BiIrF$_{8}$ (P2$_{1}$/m, #11), 193Ir Mössbauer spectrum by r2SCAN+rVV10 -> iridium isomer shift referenced to metallic iridium -0.44 mm/s
monoclinic Ba$_{2}$BiSbO$_{6}$ by r2SCAN shifted to the HSE06 gap -> long-wavelength refractive index 2.15, ε$_{inf}$ 4.64, refractive index at 589 nm 2.23, optical anisotropy Δn in the long-wavelength limit 0.024, Δn(589 nm) 0.027, Abbe number V$_{d}$ 19